Ge, In-vacancy complex, total magnetic moment 1 μB for q = 0 and 0 μB for q = -1 by HSE (remark: it has rearranged away from the named sites; a lower electronic state was found; the spin is unsure; depends on the cell's size; such values missed their lab check) -> Franck–Condon shift d_FC in charge state 0, from the geometry of charge state -1 0.02 eV, Huang–Rhys factor in charge state 0, starting from the geometry of charge state -1 1.4, energy of the effective phonon mode at charge 0, 1D configuration coordinate for the 0/-1 transition 16 meV, Franck–Condon shift d_FC in charge state -1, from the geometry of charge state 0 0.02 eV, Huang–Rhys factor in charge state -1, starting from the geometry of charge state 0 1.3, energy of the effective phonon mode at charge -1, 1D configuration coordinate for the 0/-1 transition 17 meV
Mo(110)/a-Al₂O₃/Mo(110) stack with 6.2 extra O atoms per nm², Mo atom (bonded to 3 O at 2.18 to 2.40 Å and 7 Mo at 2.63 to 3.29 Å; 3.1 Å from the defect's centre; in the electrode's outer plane) at La on Mo's site (0.6 Å outside the electrode's outer plane) in a stack by r2SCAN ΔSCF (remark: atoms' shifts narrowly missed their lab check; one small model of the interface; the stack has a lower, rebuilt form) -> Mo 3d5/2 BE (vs. E_F, calibrated to one measured line) 228.12 eV, ΔBE of Mo 3d (reference: mean line inside the electrode, defect absent) 0.05 eV
F/H-terminated GaN(101̄0) (F on every top Ga, H on every top N) with 4.1 HF nm⁻² adsorbed, removal of one surface atom as NH3(g), 0.99 nm² slab cell by RPBE//r2SCAN+rVV10 (remark: not checked against measurements; a rebuilt layer, which a real surface needn't reach; an upper bound) -> ΔE_removal at the most favorable site found, with any ligands drawn from the surface 2.41 eV
bare, unpassivated (101̄0) AlN, C atom (in C2H6N; bonded to 3 H and N; C-N 1.42 Å) of reacted HfCp(NMe2)3 (split into C9H17HfN2 (on Al and N) and C2H6N (on Al)), surface coverage 0.59 nm⁻² by r2SCAN ΔSCF on r2SCAN+rVV10 geometries (remark: its lab check passed, but had no case like this; other products may be lower) -> C 1s binding energy (referenced to the vacuum level of the adsorbate-free surface, calibrated to one measured line) 290.46 eV
ZrSiO₄ (I4₁/amd), Pt substituting for Si by DD-RSH-CAM -> nearest-neighbour Pt–O distance, charge state +2 1.81 Å, platinum displacement from the lattice site in the +2 charge state 0.43 Å, nearest-neighbour Pt–O distance, charge state +1 1.82 Å, platinum displacement from the lattice site in the +1 charge state 0.02 Å, nearest-neighbour Pt–O distance, charge state 0 1.85 Å, platinum displacement from the lattice site in the 0 charge state 0.07 Å
WC (P6̄m2), WC-type, (0001)[21̄1̄0] shear, other stress components relaxed by r²SCAN (remark: past the first instability in r2SCAN) -> shortest W–C bond length at peak stress among bonds present in the unstrained crystal 2.06 Å, maximum W–C bond length at peak stress (bonds as defined in the unstrained crystal) 2.51 Å
AlN (P63mc) with Si on 1.39% of the Al sites (6.7×10²⁰ cm⁻³), periodic array of neutral dopants, at the undoped r2SCAN lattice, site symmetry m, no spin-orbit coupling by TASK on r2SCAN geometries (remark: not checked against measurements; another form is close in energy, and other methods may prefer it; other states lie between the host-like edges) -> theoretical doping-induced band gap change between the host-like band edges -0.001 eV
the gas-phase dissociative electron attachment e⁻ + MgCp(OtBu) → MgCp⁻ + OtBu by PBE0-D3(BJ)//ωB97X-D3(BJ) (remark: not checked against measurements) -> minimum energy thermochemically required for the reaction at 0 K 3.00 eV
HCOOH adsorbed on Ru(0001) precovered with hexafluoroacetylacetonate at 1.3 per nm², 1.59 nm² cell, hfac: hexafluoroacetylacetonate by rev-vdW-DF2 (remark: this method missed its lab check on clean surfaces; an adsorbed state may be short-lived) -> ΔE_ads (negative for stable adsorption) -1.14 eV
bare In0.5Ga0.5As(110), etch step *AsH + HCl(g) → Cl (on 1 In) + *AsH-H (HCl splitting its H-Cl bond; once the site has reacted with 1 HCl), 1.46 nm² cell by r2SCAN+rVV10 (remark: the alloy is an ordered stand-in; charges from the smooth valence density) -> total QTAIM charge of the gas-derived atoms at the transition state -0.46 e, overall Bader (AIM) charge on the atoms of gas-phase origin with the products adsorbed on the surface -0.85 e
cubic In₂O₃, Hg substituting for In, charge 0, spin 1/2, on the In site with 6 O at a mean 2.19 Å, about C2 symmetry, nucleus: Hg with 4 O at 2.13 to 2.25 Å, part of the defect, 2.13 Å from the atom with the most spin by r2SCAN on HSE06 geometries (remark: the isotropic part lacks core polarization) -> Fermi contact hyperfine coupling of ¹⁹⁹Hg -1862 MHz, anisotropic ¹⁹⁹Hg hyperfine constant b (A∥ = a + 2b) -128 MHz
unsupported 6-cation-layer ZrO₂ (001) slab cleaved from the monoclinic P21/c phase, (2×1) surface supercell, unpassivated, 1 Ba_Zr + 1 V_O per 54 Å², dopants in the central layers by r2SCAN+rVV10 (remark: not checked against measurements; the doped film is only metastable; the k-mesh can miss a band edge) -> ionisation energy on the higher-vacuum-level side 8.07 eV, ionisation energy on the lower-vacuum-level side 7.43 eV, electron affinity (EA) at the higher-vacuum-level face 4.34 eV, E_EA on the low-vacuum-level side of the slab 3.70 eV, theoretical bandgap (counting any surface states) 3.73 eV
α-cristobalite SiO2(101) with 4.9 single silanols per nm², reaction O-Ni(C5H5)* + NH3 → O-Ni(NH2)* + CpH (co-reactant's ligand exchange; following O-H* + NiCp2 → O-Ni(C5H5)* + CpH; the grafted Ni is bonded to one O of the surface), 1.63 nm² cell by transition-state theory on rev-vdW-DF2//r2SCAN+rVV10 (remark: r2SCAN+rVV10 missed its lab check on barriers; the products lie above the transition state) -> log₁₀ of the first-order rate constant for reaction from the adsorbed state, in s⁻¹, at 300 °C -5.0, log₁₀ of the first-order rate constant for reaction from the adsorbed state, in s⁻¹, at 400 °C -2.3
O diffusion in Cu (bulk) by r2SCAN+rVV10 (remark: the same calculation in r2SCAN missed its lab check) -> diffusion activation energy Q, including any defect formation 0.63 eV
amorphous-phase InGaZnO₄, O atom (neighbours Ga at 1.90 Å (which has 4 O), Zn at 1.93 Å (3 O), Zn at 2.14 Å (4 O), In at 2.19 Å (5 O)), non-defective cell, melt-quench realization 1, spectrum broadened by 1 eV, photon energies calibrated using the experimental ZnO peak by r2SCAN with a full core hole (remark: such values missed their lab check; a learned potential made the glass) -> rising-edge energy at 0.25 Mb in the O K-edge absorption spectrum 532.57 eV, O K-edge XAS centroid (528–548 eV) 538.66 eV, O K-edge XAS peak position (1st of 3 peaks) 534.5 eV, photon energy of O K-edge absorption peak 2 of 3 541.2 eV, E_peak (O K-edge absorption, peak 3 of 3) 544.3 eV
amorphous In-Zn-O with In:Zn = 1:1, O atom (bonded to 3 In and 1 Zn; 2.83 Å from the defect) at an O vacancy (charge 0; the missing O was bonded to 2 In and 2 Zn; nearest metals In at 1.4 Å, Zn at 1.7 Å, In at 2.6 Å, Zn at 2.7 Å and Zn at 3.0 Å) by LAK on r2SCAN geometries (remark: such values missed their lab check; a learned potential made the glass; it may ionize in a larger cell) -> ¹⁷O quadrupolar coupling constant C_Q -3.30 MHz
Al₀.₇₅Sc₀.₂₅N in the NaCl (B1) structure containing 8.33% zinc and 8.33% titanium on the metal sites, unstressed, disorder represented by a single Al₂₈Sc₁₂Ti₄Zn₄N₄₈ quasirandom cell by r2SCAN+rVV10 -> volume/cation 18.63 Å3
ZrO₂ in the tetragonal P42/nmc structure with V replacing 6.25% of the cations and N replacing 3.12% of the anions, unstressed, disorder represented by a single Zr₃₀V₂O₆₂N₂ quasirandom cell by LDA (remark: not checked against measurements) -> pseudocubic short-axis length 5.028 Å, intermediate pseudocubic lattice parameter 5.028 Å, longest pseudocubic lattice parameter 5.128 Å
IrO2 (P42/mnm), P migration by the interstitial mechanism, in the slowest direction, within the (001) plane by PBEsol + harmonic transition-state theory on rescaled r2SCAN geometries and vibrations (remark: not checked against measurements; one saddle of the network is mostly a move of host atoms, with an assumed prefactor; most of the impurity would be trapped at vacancies, so a measured diffusivity would be lower; reaching this path from the most stable site may cost more) -> log10 of the diffusion coefficient in m²/s at 100 °C -43.2, log10 of the diffusion coefficient in m²/s at 400 °C -26.6, log10 of the diffusion coefficient in m²/s at 800 °C -18.9, effective activation energy of diffusivity, −k_B d(ln D)/d(1/T), at 400 °C 2.75 eV, log10 D_0 (D_0 in m²/s, T = 400 °C) -6.0
Mg and Si co-doped wurtzite AlN (8.33% and 8.33% of cation sites, respectively), (0001) film, equibiaxial strain 0%, one SQS realization (Al₄₀Mg₄Si₄N₄₈), lowest unconstrained path found for polarization switching in 48 f.u. by LDA (remark: not checked against measurements) -> switching barrier E_b 84.4 meV per formula unit
reaction Si2H6* + Cl* → SiH3SiH2* + HCl* on Si-terminated PtSi(011) (axes b < a < c) precovered with 6.3 Cl per nm², slab cell with a surface area of 1.58 nm² by harmonic transition-state theory on rev-vdW-DF2 (remark: this method missed its lab check on clean surfaces' barriers; the barrier may be too high, as the path starts above the reactants' lowest state; the surface itself rearranges; the layer rearranges into a higher form than its reference, and a lower one may exist) -> log₁₀(k_−1/s⁻¹), reverse step, per site with θ = 1 for each reacting adsorbate, T = 300 °C 0.5
Si, Li interstitial defect paired with the vacancy, charge +1, spin 1, about C3v symmetry, nucleus: Si with 4 Si at 2.35 to 2.39 Å, 6.68 Å from the atom with the most spin, mean of 3 alike by HSE (remark: the isotropic part lacks core polarization) -> ²⁹Si A-tensor principal component of least magnitude 1.94 MHz, ²⁹Si hyperfine parameter A_2 (principal values ordered by magnitude) 2.19 MHz, ²⁹Si HF tensor principal value A_ii (largest in magnitude) 5.52 MHz
(110) diamond surface with H coverage, reaction H* → H(g) (desorption of a radical) at a surface C atom, in-plane supercell area 1.07 nm² by r2SCAN+rVV10 (remark: not checked against measurements) -> reaction energy for desorption 4.19 eV
a-InGaZnO (In:Ga:Zn = 1:4:1), O atom (neighbours Ga at 1.87 Å (which has 4 O), Ga at 2.04 Å (6 O), In at 2.08 Å (5 O)), non-defective cell, melt-quench realization 2, spectrum broadened by 1 eV, photon energies calibrated using the experimental ZnO peak by r2SCAN with half a core hole (remark: such values missed their lab check; a learned potential made the glass) -> rising-edge energy at 0.25 Mb in the O K-edge absorption spectrum 531.97 eV, O K-edge XAS centroid (528–548 eV) 538.79 eV, O K-edge XAS peak position (1st of 3 peaks) 535.4 eV, photon energy of O K-edge absorption peak 2 of 3 539.3 eV, E_peak (O K-edge absorption, peak 3 of 3) 543.7 eV